First-principles data

When neutral B in an interstitial position (B_i) in NiPt7 in No. 225 (32-atom host supercell, chemical potentials taken from the elemental phases) is calculated with HSE06 (remark: doubtful: it includes the strain energy of another functional's geometry), the formation energy is -1.6 eV.